Crystal, Symmetry, Case, Functional, Result
Ga7NP3As3, R3m, -, MACE-MPA-0 (machine-learned potential), shear modulus (Hill average) 32.24 GPa; Young's modulus (Hill average) 84.59 GPa; elastic constant C11 115.9 GPa; elastic constant C12 60.25 GPa; elastic constant C13 44.18 GPa; elastic constant C33 147.2 GPa
MgCdZnSe3, Imm2, -, r²SCAN, shear modulus (Hill average) 19.70 GPa; Young's modulus (Hill average) 52.81 GPa; Poisson's ratio (Hill average) 0.341; longitudinal speed of sound in a polycrystal 4.158 km/s; transverse speed of sound in a polycrystal 2.045 km/s
LiMgFeO3, Imm2, -, rigid-ion Morse (force field), shear modulus (Hill average) 108.6 GPa; Young's modulus (Hill average) 272.0 GPa; Poisson's ratio (Hill average) 0.252; longitudinal speed of sound in a polycrystal 8.781 km/s; transverse speed of sound in a polycrystal 5.055 km/s; elastic Debye temperature 809.6 K
CdMg2SSe2, Imm2, -, MACE-MPA-0 (machine-learned potential), shear modulus (Hill average) 16.52 GPa; Young's modulus (Hill average) 44.41 GPa; Poisson's ratio (Hill average) 0.344; longitudinal speed of sound in a polycrystal 4.380 km/s; transverse speed of sound in a polycrystal 2.135 km/s; elastic Debye temperature 238.6 K
CsAg2AuS2, C2/c, -, MACE-MPA-0 (machine-learned potential), shear modulus (Hill average) 5.55 GPa; Young's modulus (Hill average) 14.67 GPa; Poisson's ratio (Hill average) 0.322; longitudinal speed of sound in a polycrystal 2.014 km/s; transverse speed of sound in a polycrystal 1.032 km/s; elastic Debye temperature 108.0 K
YTiCl6, Fm-3m, -, SevenNet-l3i5 (machine-learned potential), shear modulus (Hill average) 17.58 GPa; Young's modulus (Hill average) 45.81 GPa; elastic constant C11 94.45 GPa; elastic constant C12 10.79 GPa; elastic constant C44 8.96 GPa; Poisson's ratio (Hill average) 0.303
MnAgF6, R-3, -, SevenNet-l3i5 (machine-learned potential), shear modulus (Hill average) 11.23 GPa; Young's modulus (Hill average) 28.89 GPa; elastic constant C11 31.77 GPa; elastic constant C12 9.74 GPa; elastic constant C13 20.79 GPa; elastic constant C33 52.65 GPa
CsAlS2, C2/c, keeping the CsAlSe2 lattice, GGA-PBEsol, shear modulus (Hill average) 5.82 GPa; Young's modulus (Hill average) 14.59 GPa; Poisson's ratio (Hill average) 0.254; longitudinal speed of sound in a polycrystal 2.509 km/s; transverse speed of sound in a polycrystal 1.441 km/s
Fe3CoPt4, C2/m, -, EAM (force field), shear modulus (Hill average) 59.22 GPa; Young's modulus (Hill average) 163.0 GPa; Poisson's ratio (Hill average) 0.376; longitudinal speed of sound in a polycrystal 4.278 km/s; transverse speed of sound in a polycrystal 1.908 km/s; elastic Debye temperature 273.6 K
CsHg, P-1, -, MACE-MPA-0 (machine-learned potential), shear modulus (Hill average) 2.49 GPa; Young's modulus (Hill average) 6.44 GPa; Poisson's ratio (Hill average) 0.294; longitudinal speed of sound in a polycrystal 1.266 km/s; transverse speed of sound in a polycrystal 0.684 km/s; elastic Debye temperature 60.87 K
LiAgAlGaS4, I-4, -, r²SCAN, shear modulus (Hill average) 23.12 GPa; Young's modulus (Hill average) 61.17 GPa; elastic constant C11 78.64 GPa; elastic constant C12 42.93 GPa; elastic constant C13 50.08 GPa
ordered Ba2.5Sr1.5CaZn, I4mm, "I4mm ordered phase, 53% dissimilar pairs", PET-OMat-S (machine-learned potential), shear modulus (Hill average) 7.33 GPa; Young's modulus (Hill average) 18.34 GPa; energy relative to the Imm2 order 4.217 meV/atom; Poisson's ratio (Hill average) 0.250; longitudinal speed of sound in a polycrystal 2.559 km/s; transverse speed of sound in a polycrystal 1.477 km/s
Sr4Cd5La, P4/mmm, -, MACE-MPA-0 (machine-learned potential), shear modulus (Hill average) 17.28 GPa; Young's modulus (Hill average) 42.83 GPa; elastic constant C11 43.50 GPa; elastic constant C12 19.81 GPa; elastic constant C13 19.04 GPa; elastic constant C33 43.42 GPa
Hg5Al2, C2/c, -, PET-OMAD-S (machine-learned potential), shear modulus (Hill average) 9.97 GPa; Young's modulus (Hill average) 28.08 GPa; Poisson's ratio (Hill average) 0.408; longitudinal speed of sound in a polycrystal 2.377 km/s; transverse speed of sound in a polycrystal 0.936 km/s; elastic Debye temperature 112.6 K
V3Fe2, C2/m, -, MACE-MPA-0 (machine-learned potential), shear modulus (Hill average) 68.48 GPa; Young's modulus (Hill average) 183.7 GPa; highest zone-centre vibration of the computed cell 223.8 cm⁻¹; Poisson's ratio (Hill average) 0.342; longitudinal speed of sound in a polycrystal 6.263 km/s; transverse speed of sound in a polycrystal 3.073 km/s
Ni3Pt9Al4, Amm2, -, SevenNet-l3i5 (machine-learned potential), shear modulus (Hill average) 64.14 GPa; Young's modulus (Hill average) 174.5 GPa; Poisson's ratio (Hill average) 0.361; longitudinal speed of sound in a polycrystal 4.458 km/s; transverse speed of sound in a polycrystal 2.082 km/s; elastic Debye temperature 287.5 K
ordered Mg0.5Zn0.5Se0.25Te0.75, P3m1, -, SevenNet-0+D3(BJ) (machine-learned potential), shear modulus (Hill average) 13.20 GPa; Young's modulus (Hill average) 36.05 GPa; elastic constant C11 64.58 GPa; elastic constant C12 37.95 GPa; elastic constant C13 32.09 GPa; elastic constant C33 68.79 GPa
SrCoCuGe2, I-4m2, -, MACE-MPA-0 (machine-learned potential), shear modulus (Hill average) 34.49 GPa; Young's modulus (Hill average) 87.69 GPa; elastic constant C11 128.1 GPa; elastic constant C12 20.32 GPa; elastic constant C13 50.80 GPa; elastic constant C33 78.56 GPa
CoMn2TaO6, P1, -, SevenNet-0 (machine-learned potential), shear modulus (Hill average) 35.04 GPa; Young's modulus (Hill average) 95.84 GPa; Poisson's ratio (Hill average) 0.368; longitudinal speed of sound in a polycrystal 5.123 km/s; transverse speed of sound in a polycrystal 2.343 km/s; elastic Debye temperature 347.3 K
InGa5Sb3As3, Pmm2, -, GGA-PBEsol, shear modulus (Hill average) 31.44 GPa; Young's modulus (Hill average) 79.42 GPa; Poisson's ratio (Hill average) 0.263; Vickers hardness (empirical estimate) 4.747 GPa; longitudinal speed of sound in a polycrystal 4.212 km/s; transverse speed of sound in a polycrystal 2.388 km/s
CsCdGaP2, C2/m, -, PET-MAD-S 1.6 (machine-learned potential), shear modulus (Hill average) 12.31 GPa; Young's modulus (Hill average) 32.42 GPa; Poisson's ratio (Hill average) 0.317; longitudinal speed of sound in a polycrystal 3.220 km/s; transverse speed of sound in a polycrystal 1.668 km/s; elastic Debye temperature 182.4 K
Fe9Co2Mn, P4/mmm, -, SevenNet-0 (machine-learned potential), shear modulus (Hill average) 42.55 GPa; Young's modulus (Hill average) 120.5 GPa; elastic constant C11 373.3 GPa; elastic constant C12 113.6 GPa; elastic constant C13 231.8 GPa; elastic constant C33 255.9 GPa
Ni5CuP, P4/mmm, -, SevenNet-l3i5 (machine-learned potential), shear modulus (Hill average) 62.07 GPa; Young's modulus (Hill average) 167.3 GPa; elastic constant C11 244.2 GPa; elastic constant C12 135.4 GPa; elastic constant C13 161.7 GPa; elastic constant C33 240.5 GPa
stannous bromide, P-3m1, keeping the GeBr2 lattice, r²SCAN+rVV10, shear modulus (Hill average) 11.50 GPa; Young's modulus (Hill average) 31.35 GPa; elastic constant C11 53.18 GPa; elastic constant C12 25.88 GPa; elastic constant C13 32.49 GPa
Ti2Cu3, Cmcm, -, MACE-MPA-0 (machine-learned potential), shear modulus (Hill average) 37.54 GPa; Young's modulus (Hill average) 102.2 GPa; Poisson's ratio (Hill average) 0.361; longitudinal speed of sound in a polycrystal 5.042 km/s; transverse speed of sound in a polycrystal 2.349 km/s; elastic Debye temperature 326.9 K
TlPb2F5, I4/mmm, keeping the CsPb2F5 lattice, rev-vdW-DF2, shear modulus (Hill average) 10.04 GPa; Young's modulus (Hill average) 26.33 GPa; elastic constant C11 85.62 GPa; elastic constant C12 31.39 GPa; elastic constant C13 3.45 GPa
RbBaAs, P-62m, keeping the KBaAs lattice, GGA-PBEsol, shear modulus (Hill average) 11.36 GPa; Young's modulus (Hill average) 30.49 GPa; elastic constant C11 46.87 GPa; elastic constant C12 29.38 GPa; elastic constant C13 20.91 GPa
ScAsS, P4/nmm, -, GGA-PBEsol, shear modulus (Hill average) 52.96 GPa; Young's modulus (Hill average) 135.6 GPa; elastic constant C11 195.9 GPa; elastic constant C12 89.59 GPa; elastic constant C13 42.11 GPa; elastic constant C33 192.3 GPa
AsNi2GaO6, R3, keeping the SbNi2GaO6 lattice, r²SCAN, shear modulus (Hill average) 49.03 GPa; Young's modulus (Hill average) 130.0 GPa; elastic constant C11 257.9 GPa; elastic constant C12 103.9 GPa; elastic constant C13 45.05 GPa
Al2AgCu4, R3m, -, EAM (force field), shear modulus (Hill average) 26.51 GPa; Young's modulus (Hill average) 73.33 GPa; elastic constant C11 153.2 GPa; elastic constant C12 84.98 GPa; elastic constant C13 77.65 GPa; elastic constant C33 156.0 GPa
RuCo4NiIn2, R-3m, -, PET-OMat-S (machine-learned potential), shear modulus (Hill average) 36.17 GPa; Young's modulus (Hill average) 101.1 GPa; elastic constant C11 257.4 GPa; elastic constant C12 127.7 GPa; elastic constant C13 103.0 GPa; elastic constant C33 294.2 GPa
Cd5HgS3Te3, Cm, -, MACE-MPA-0 (machine-learned potential), shear modulus (Hill average) 13.60 GPa; Young's modulus (Hill average) 36.56 GPa; Poisson's ratio (Hill average) 0.344; longitudinal speed of sound in a polycrystal 3.222 km/s; transverse speed of sound in a polycrystal 1.573 km/s; elastic Debye temperature 167.0 K